First-principles data

a (0001)-oriented Sr3Bi2Se6 surface [R-3m, #166] was studied in r2SCAN+rVV10, where its surface formation energy equals 0.1 J/m2.
The (001) surface of K8Mg7InOF23 [P4mm] was studied in r2SCAN+rVV10, where its surface formation energy equals 0.7 J/m2.